Simulation summary

At the r2SCAN+rVV10 level, the reaction SiH4(g) + H* → SiH3* + H2(g) (exchange with a surface group; the molecule's Si atom gives one of its own H atoms to the leaving group, and takes the surface's) at a surface Si atom on H-terminated 3C-SiC(001)-(2×1) (1.52 nm² slab cell) shows a TS distance between the two Si atoms that become bonded of 3.76 Å, a R(Si-H) in the transition-state geometry, new bond of 2.91 Å, a TS distance between the two H atoms that become bonded of 1.14 Å, a TS bond length r(Si–H), shortest of 3 bonds broken in the reaction of 1.49 Å, a length of the longest of 3 scissile Si–H bonds in the TS geometry of 1.65 Å and a lower limit of the transition-state imaginary frequency of 1039 cm^-1.

According to r2SCAN+rVV10, the reaction Si2H6 → SiH3* + SiH3* (dissociative adsorption) on bare Al(111) (1.10 nm² cell) has a TS bond length of the Si–Si bond that is cleaved of 2.56 Å and a lower limit of the transition-state imaginary frequency of 425 cm^-1.